Calculated properties

hybrid DFT (HSE06) gives Fr3CsPt2H4 (space group Amm2) (-1.5% biaxial strain in the (100) plane) a calculated direct gap E_g,dir of 2.084 eV. EAM (force field) predicts that orthorhombic Pt4AgTi4Cu (space group Pmm2, #25) has a V/N of 15.8 Å³/atom. BEEF-vdW gives orthorhombic MoPAs (space group Cmc2_1, #36) a formation enthalpy of -0.36 eV/atom. hybrid DFT (HSE06) predicts that monoclinic ordered ZnGeP1.5Sb0.5 (space group C2, #5) has an a-axis lattice constant of 12.37 Å, a b-axis length of 5.619 Å, a length of lattice vector c of 5.663 Å, a crystal density of 4.628 g cm⁻³, a mean nearest-neighbour distance of 2.384 Å and a ∠(a, c) of the conventional cell of 116.5 deg. DFT (r2SCAN) predicts that LuCuOTe (space group P4/nmm) has a crystal density of 8.841 g cm⁻³, a mean nearest-neighbour distance of 2.433 Å, an a-axis lattice constant of 3.911 Å, a length of lattice vector c of 9.384 Å and an average distance from the Lu site to its 4 nearest neighbors of 2.217 Å. DFT (r2SCAN) predicts that tetragonal Ir2PtNiAl2 (space group P4mm, #99) (remark: without LO-TO splitting) has a highest phonon wavenumber at q = 0 (without LO–TO splitting) of 393 cm-1. DFT (r2SCAN) gives tetragonal Ag2CuAsS4 (space group I-4, #82) a m_h* (harmonic average over directions) of 0.318 mₑ. vdW-DF2 predicts that monoclinic YScIn2N4 (space group Cm, #8) has a conduction-band effective mass of 0.15 mₑ. SevenNet-0 (machine-learned potential) predicts that monoclinic ordered Sr0.5Ca0.5Al2O4 (space group Pm, #6) has a compression modulus of 139 GPa. DFT (PBEsol) gives tetragonal Mg3Pt2Au (space group P4/mmm, #123) (-1.5% biaxial strain in the (110) plane) a lowest optical-branch frequency at the BZ center (negative for an imaginary mode) of 61.84 cm-1. rVV10 predicts that SnSe2 (space group I4/mmm) (remark: without LO-TO splitting) has a highest phonon wavenumber at q = 0 (without LO–TO splitting) of 128 cm-1. DD-RSH-CAM gives trigonal Cd2Zn4S3Se3 (space group P3m1, #156) (+0.5% biaxial strain in the (10-10) plane) a calculated VBM–CBM gap of 2.17 eV.